Computed values

| compound | system | method | remark | shortest cell edge in the pseudocubic setting [angstrom] | intermediate pseudo-cubic cell parameter [angstrom] | longest pseudocubic lattice constant [angstrom] |
|---|---|---|---|---|---|---|
| Hf0.5Zr0.5O2:Sr (6.25 cat%) in the monoclinic P21/c phase with compensating V_O on 3.12% of sites | clamped to the polar phase's (001) plane at -2% biaxial strain, in its own lowest orientation, one quasi-random Hf15Zr15Sr2O62 cell | r2SCAN+rVV10 | not checked against measurements | 4.945 | 5.169 | 5.363 |
| HfO2:Ba (3.12 cat%) in the monoclinic P21/c phase with compensating V_O on 1.56% of sites | clamped to the polar phase's (001) plane at +3% biaxial strain, in its own lowest orientation, one quasi-random Hf31BaO63 cell | r2SCAN+rVV10 | not checked against measurements | 5.086 | 5.170 | 5.410 |